{"formula": "Pt2Hf3Se10", "sg": "C2/m", "case": "sheet, 2-layer stack", "xc": "vdW-DF-C09", "IP [eV]": 5.44}
{"formula": "polar orthorhombic hafnia", "sg": "Pca21", "case": "(110) slab, 7.2 Å thick layer", "xc": "HISS", "IP [eV]": 7.35}
{"formula": "Al2Ga3PAs4", "sg": "Cm", "case": "(010) slab, 4.0 Å thick layer", "xc": "LDA", "IP [eV]": 5.69}
{"formula": "K2HSBr", "sg": "P21/m", "case": "(010) slab, 14.4 Å thick layer", "xc": "PBEsol", "IP [eV]": 4.87}
{"formula": "calcium zirconium oxide (CaZrO3)", "sg": "R-3", "case": "(0001) slab, 10.1 Å thick layer", "xc": "r²SCAN", "IP [eV]": 4.42}
{"formula": "VCrRbCl6", "sg": "P312", "case": "(11-20) slab, 12.4 Å thick layer", "xc": "r²SCAN+rVV10", "IP [eV]": 5.36}
{"formula": "Al4InP4As", "sg": "R3m", "case": "(11-20) slab, 5.9 Å thick layer", "xc": "HLE16", "IP [eV]": 6.66}
{"formula": "magnesium zirconate (MgZrO3)", "sg": "R-3", "case": "(11-20) slab, 5.3 Å thick layer", "xc": "r²SCAN+SOC", "IP [eV]": 7.04}